First-principles data

At the DFT-r2SCAN level, Li7DyS5 in P2/m shows an energy of formation of -1.69 eV/atom.